DFT results

Calculations on CuAuAgIn in #131 with HSE06 yield a calculated band-gap energy of 0.00 eV.

With r2SCAN, we obtain for Hf2InC MAX phase in P63/mmc (at 12 GPa) a ΔV/V of -7.105 %.

Calculations on Cd4STe3 in #160 with HSE06 yield a calculated band-gap energy of 1.06 eV.

With PBEsol, we obtain for InGaSTe2 in #9 (-0.5% (001) biaxial strain) a volume per atom of 30.1 Å³/atom.

Calculations on ScPdCoGa in F-43m with HSE06 (remark: not the ground state) yield a magnetic moment per atom of 0.31 Bohr magnetons per atom.

With PET-OMAD-S (machine-learned potential), we obtain for MoPt2-type WPt2 (uniaxial strain ∥ [100]: -1.5%) an E_strained − E_unstrained of 3.906 meV per atom and an applied uniaxial stress (σ > 0 for tension) of -5.854 GPa.

With r2SCAN, we obtain for MgScTi in P3m1 (on the lattice of MgScZr) an average nearest-neighbor distance of 3.078 angstrom and a ⟨d⟩ from the Ti site to its 12 NNs of 3.169 angstrom.

Calculations on NiCuIn in #216 with TM yield a volume per atom of 16.0 Å³/atom.

With r2SCAN, we obtain for Pb2HgZn3O6 in #156 (remark: without LO-TO splitting) an ω_max(Γ) of 546 cm⁻¹.

Calculations on BaCaLi2P2 in #164 with PET-OMAD-S (machine-learned potential) yield a modulus of rigidity (Hill average) of 33.12 GPa, a VRH Young's modulus of 79.99 GPa, an elastic stiffness constant C11 of 95.75 GPa, an elastic stiffness constant C12 of 23.50 GPa, an elastic stiffness constant C13 of 25.59 GPa and an elastic stiffness constant C33 of 72.52 GPa.

Calculations on Na3Ca3AsSb2 in #189 with PBEsol yield a hole effective mass m_h* harmonically averaged over directions of 0.257 m0, a modulus of rigidity (Hill average) of 25.77 GPa, a VRH Young's modulus of 62.49 GPa, an elastic stiffness constant C11 of 66.86 GPa and an elastic stiffness constant C12 of 18.97 GPa.

Calculations on NaBaAgPbSe4 in #82 with r²SCAN+rVV10 yield a hole effective mass m_h* harmonically averaged over directions of 1.208 m0.

With DD-RSH-CAM, we obtain for Ca3MgF8 in #71 (using the MgCd3F8 cell parameters) a calculated direct band gap of 13.60 eV.

With PBEsol, we obtain for InAl3Sb4 in #121 (+1% (100) biaxial strain) a volume per atom of 30.7 Å³/atom.

With TPSS, we obtain for Si7C5 in P31m a hole effective mass m_h* harmonically averaged over directions of 0.578 m0 and a mixing energy relative to Si and C in the P63/mmc structure of -123.3 meV per atom.

With HSE06, we obtain for Ta8Ge3C in #89 a formation energy per atom of -0.29 eV atom⁻¹.

Calculations on CoGe2 in #140 with PBEsol yield a formation energy per atom of -0.22 eV atom⁻¹.

With HSE06+D3(BJ), we obtain for CH2As4 in #6 a volume per atom of 16.2 Å³/atom.

With optPBE-vdW, we obtain for Mg4TaPN6 in Cm a formation energy per atom of -1.13 eV atom⁻¹.

With RPA@r²SCAN, we obtain for NiAlSb in #216 a formation energy per atom of -0.35 eV atom⁻¹.

With r2SCAN, we obtain for BaAsBS4 in #12 a formation energy per atom of -1.04 eV atom⁻¹.

With PBEsol, we obtain for RbLiCl2 in #63 a volume per atom of 26.1 Å³/atom.

Calculations on B2 RhAl (-2% (110) biaxial strain) with r2SCAN (remark: without LO-TO splitting) yield an ω_max(Γ) of 332 cm⁻¹.

With PBEsol, we obtain for NbAsP in C2/m a formation energy per atom of -0.68 eV atom⁻¹.

With PBEsol, we obtain for MgTaAu2 in Pmmm a VRH Poisson's ratio of 0.333, a speed of sound (longitudinal, polycrystalline) of 3.765 km s⁻¹, a transverse sound velocity v_t of the polycrystalline aggregate of 1.884 km s⁻¹ and a Debye temperature from elastic constants of 244.3 K.

Calculations on Be2Cl3I in #8 with HSE06+BSE yield a lowest direct exciton binding energy of 1.879 eV, a photon energy of the first optically allowed exciton resonance of 5.410 eV and a n(589 nm) with excitonic effects of 1.817.

With SG4, we obtain for Zr2Ta2CN in #10 a volume per atom of 14.7 Å³/atom.

Calculations on K3BAs2 in #15 with r2SCAN yield a formation energy per atom of -0.51 eV atom⁻¹.

Calculations on InGa2AlP4 in #121 with rVV10 yield a formation energy per atom of -0.43 eV atom⁻¹.

With LDA, we obtain for IrCu in #221 (remark: without LO-TO splitting) an ω_max(Γ) of 257 cm⁻¹.

Calculations on ZrV5C6 in P4/mmm with PBEsol yield a calculated band-gap energy of 0.00 eV.

With optB88-vdW, we obtain for InGa2Al2N5 in Imm2 a calculated band-gap energy of 1.88 eV.